1. Al3BAs4 in P-43m: DFT (LDA) (remark: doubtful) relative permittivity εr (electronic contribution, averaged over directions) 10.84
2. LuIn2Bi2As in P-6m2: DFT-PBE calculated band-gap energy 0.0 eV